Computed values

| Compound | System | Method | Remark | Result |
|---|---|---|---|---|
| tetragonal (P42/nmc) HfO2:Mg with Mg at a cation-site fraction of 3.12% and compensating V_O at an O-site fraction of 1.56% | lattice-matched to the polar phase's (001) plane under -2% biaxial strain, own minimum-energy orientation, cation disorder from a single Hf31MgO63 SQS | r²SCAN+rVV10 | this method missed its lab check; the cell is held, and may deform if free; functionals disagree widely | one third of the trace of the static dielectric tensor at fixed strain 51.9; static εr normal to the film (constant strain, C4 axis along the film normal) 18.2; lowest eigenvalue of the clamped static dielectric tensor 18.0; intermediate principal static dielectric constant (strain-clamped) 56.5; highest principal component of the static clamped-strain permittivity 81.2 |
| Pca2_1 HfO2:Y with 6.25% Y on the cation sublattice and 1.56% compensating plus 1.56% uncompensated V_O on the O sublattice | cell and ions relaxed to zero stress, single Hf30Y2O62 SQS cell | DFT (PBEsol) | not checked against measurements | one third of the trace of the static dielectric tensor at fixed strain 22.5; mean high-frequency relative permittivity 5.29; εaa(0) at fixed strain, a being the long axis 19.9; static dielectric tensor component ε22 at constant strain 24.4; εc at fixed strain (static, polar axis) 23.2 |
| Fe-doped m-Hf0.5Zr0.5O2 (P21/c), 12.5 cat% Fe, with 3.12% compensating O vacancies | cell and ions relaxed to zero stress, single Hf14Zr14Fe4O62 SQS cell | DFT-LDA | the gap is narrow, which makes responses unsure | one third of the trace of the static dielectric tensor at fixed strain 19.5; lowest eigenvalue of the clamped static dielectric tensor 16.5; intermediate principal static dielectric constant (strain-clamped) 19.8; highest principal component of the static clamped-strain permittivity 22.1 |
| polar orthorhombic (Pca21) ZrO2 with Ba on 3.12% of the cation sites and Ta on 6.25% of the cation sites | stress-free, one quasi-random Zr29Ta2BaO64 cell | DFT-LDA | - | one third of the trace of the static dielectric tensor at fixed strain 25.8; εaa(0) at fixed strain, a being the long axis 22.5; static dielectric tensor component ε22 at constant strain 28.7; εc at fixed strain (static, polar axis) 26.1 |